Calculated properties

Within vdW-DF-cx, Na3GaTe4 in I-42m, tetragonal is found to have a density of states within about 0.2 eV of the Fermi level of 1.130 states/eV per atom.

Within LDA, FeCo3 in I4/mmm is found to have a density of states within about 0.2 eV of the Fermi level of 1.299 states/eV per atom, a mean Fermi velocity of 2.665 10⁵ m/s, a spin polarisation near the Fermi level of -47.00 % and a largest spin moment on one atom of 2.424 μB.

Within PBEsol, PrAgAl3 in I4mm, tetragonal (ε_biax = +1.5% in the (100) plane, all other strains zero) is found to have a density of states within about 0.2 eV of the Fermi level of 1.790 states/eV per atom, a spin polarisation near the Fermi level of 81.37 %, a largest spin moment on one atom of 2.121 μB, an energy relative to the unstrained cell of 5.108 meV/atom and a mean in-plane stress, positive in tension of 2.623 GPa.

Within r2SCAN-L, ScZr2Au3Al3 in Amm2, orthorhombic (+2% biaxial strain parallel to (001)) is found to have a density of states within about 0.2 eV of the Fermi level of 0.442 states/eV per atom, an energy relative to the unstrained cell of 8.128 meV/atom and a mean in-plane stress, positive in tension of 3.521 GPa.

Ni3Sn4 in C2/m, monoclinic was studied in BEEF-vdW, where its density of states within about 0.2 eV of the Fermi level equals 0.408 states/eV per atom.

GeNi6Ga in P4/mmm was studied in r2SCAN, where its density of states within about 0.2 eV of the Fermi level equals 0.566 states/eV per atom, its spin polarisation near the Fermi level equals -68.49 % and its largest spin moment on one atom equals 0.313 μB.

Within r2SCAN, Ba2IrS6 in Fm-3m is found to have a density of states within about 0.2 eV of the Fermi level of 1.183 states/eV per atom.

CrCo2 in Cmcm, orthorhombic (+1% biaxial strain parallel to (001)) was studied in r2SCAN, where its density of states within about 0.2 eV of the Fermi level equals 1.073 states/eV per atom, its energy relative to the unstrained cell equals 3.749 meV/atom and its mean in-plane stress, positive in tension equals 5.651 GPa.

WC-type niobium nitride (applied [1-100]–[0001] shear of +2.25%) was studied in r2SCAN, where its density of states within about 0.2 eV of the Fermi level equals 0.091 states/eV per atom, its energy relative to the unstrained cell equals 3.910 meV/atom and its shear stress equals 5.097 GPa.

Within PBEsol, Ti2Ag3 in Cmcm, orthorhombic is found to have a density of states within about 0.2 eV of the Fermi level of 0.675 states/eV per atom, a spin polarisation near the Fermi level of 16.12 %, a largest spin moment on one atom of 0.732 μB and an energy relative to the I4/mmm structure of -41.39 meV/atom.

SiC (silicon carbide) in P-4m2, tetragonal was studied in HSE06, where its density of states within about 0.2 eV of the Fermi level equals 0.173 states/eV per atom.

Ti6In2N in P-3m1, trigonal (under 3 GPa) was studied in PBEsol, where its density of states within about 0.2 eV of the Fermi level equals 1.184 states/eV per atom.